First-principles data

Task: estimate the B2GP-PLYP-D3(BJ)//ωB97X-D3(BJ) result for F-atom loss on electron ionization of gaseous BF2Cl (products: BFCl⁺ + F + 2 e⁻) (remark: not checked against measurements).
Answer: thermodynamic threshold energy at 0 K 15.01 eV

Task: estimate the r2SCAN on HSE06 geometries result for a H(i)-v(O) pair in hexagonal lanthanum oxide (#164) (O site, CN = 4 (La), d_avg = 2.39 Å, ~C_3v, Q = -2, S = 3/2) (remark: the ground state is unsure).
Answer: total hydrogen spin population 0.31 electrons, total lanthanum spin population 1.76 electrons and total oxygen spin population 0.94 electrons

Q: What does optB88-vdW on rev-vdW-DF2 geometries give for an ordered monolayer of the carboxylic acid C19H38O2 (R-COOH → RCOO* + ½ H2, R = octadecyl) on pristine (111) facet of Au (molecular coverage 3.92 nm⁻², 2 per periodic cell) (remark: this kind of calculation missed its lab check; such changes were mostly too negative; noisy by about 0.05 eV; without the herringbone reconstruction)?
A: The work function shift ΔΦ on coating is -0.70 eV.

Task: estimate the CCSD(T)//ωB97X-D3(BJ) result for gaseous GeH2Et (name: ethyldihydridogermanium) (remark: not checked against measurements).
Answer: first vertical ionization energy 8.00 eV, adiabatic ionisation energy 7.21 eV, EA_vert 0.86 eV, AEA 1.48 eV and negative-ion vertical detachment energy 1.98 eV

Q: What does optB88-vdW//rev-vdW-DF2 give for the reaction 3 Mo(PF3)6(g) + 2 SiH2I2(g) → Mo3Si(s) + SiI4(g) + 18 PF3(g) + 2 H2(g) (remark: this method missed its lab check, putting depositions too far uphill)?
A: The reaction energy without zero-point or thermal corrections is 8.27 eV, the Gibbs reaction energy at 200 °C, all gases at 1 bar each is -5.26 eV, the Gibbs reaction energy at 300 °C, all gases at 1 bar each is -7.80 eV and the Gibbs reaction energy at 400 °C, all gases at 1 bar each is -10.29 eV.

Task: estimate the r2SCAN+rVV10 result for the reaction Si-O + H2 → Si-H + H-O of one molecule with one Si-O bond in Si28B6P4O75 glass (a borophosphosilicate with Si, B and P in the atomic proportions 14:3:2) (at the saddle point for breaking a typical 1.61 Å bond between the Si under attack (4 O neighbors) and the leaving O (2 Si neighbors, bond angle 137°)) (remark: the glass is a bond-switching model).
Answer: imaginary frequency (rest of the glass fixed) 828 cm⁻¹, d(Si–O) between the attacked and leaving atoms 1.80 Å, Si–H attack distance (target atom to the attacking atom of the molecule) 1.66 Å, d(H_attacking–H_transferred) 1.26 Å and leaving O–transferred H separation 1.07 Å

Q: What does r2SCAN+rVV10//rev-vdW-DF2 give for Ru(C6H6)(chd) adsorbed on Ru(10-15) (chd: 1,3-cyclohexadiene) (remark: the same calculation in rev-vdW-DF2 missed its lab check; some starts fell apart, so it may be short-lived)?
A: The energy of adsorption (negative = exothermic) is -4.68 eV and the formation energy relative to Ru(s), CH4(g) and H2(g) is 10.74 eV.

Task: estimate the HSE06 on r2SCAN geometries result for ZnO (P63mc) with Ge on 2.08% of the Zn sites (8.8×10²⁰ cm⁻³) (periodic array of neutral dopants, at the undoped r2SCAN lattice, no spin-orbit coupling) (remark: this method missed its lab check; the Fermi level is uncertain).
Answer: Fermi level position with respect to the valence band edge (EF − Ev) 3.749 eV and upward shift of the absorption onset energy 1.424 eV